First-principles data

In experiments on unstrained ZnO (P63mc), the band gap is 3.2 eV (bulk). Within PBE+D4, ZnO (zinc monoxide) ([1-100], [0001] shear strain component = +5.4%) is found to have a calculated smallest direct gap of 0.659 eV.
Within DFT (PBEsol), Zr3Ge3N8 [R-3m] is found to have a lattice constant a of 6.084 Å, a lattice constant c of 15.48 Å, a density of 6.062 g/cm³ and a mean distance to the nearest neighbour of 2.042 Å.
Ca2LaRuO6 [R-3] was studied in DFT (PBEsol) (remark: not the ground state; without LO-TO splitting), where its top optical phonon equals 695 cm-1.
Within DFT (r2SCAN), Sb2O3 [P-3m1] is found to have a mean electron mass of 0.26 m_e.